DFT results

compound & space group & functional & remark & result \\
\hline
AgCd2GaS4 & I-42m & DFT (r2SCAN) & signs depend on the cell's orientation & piezoelectric stress coefficient (e14) -0.34 C/m²; piezoelectric stress coefficient (e36) -0.21 C/m² \\
CaBi2HfO6 & R3 & DFT (r2SCAN) & signs depend on the cell's orientation & piezoelectric stress coefficient (e11) -0.71 C/m²; piezoelectric stress coefficient (e14) -1.03 C/m²; piezoelectric stress coefficient (e15) -2.23 C/m²; piezoelectric stress coefficient (e22) -2.28 C/m²; piezoelectric stress coefficient (e31) -3.09 C/m²; piezoelectric stress coefficient (e33) -2.27 C/m² \\